First-principles data

Calculations on Ge1 Si1 [Imm2] with SCAN yield a theoretical minimum direct energy gap of 0.343 eV.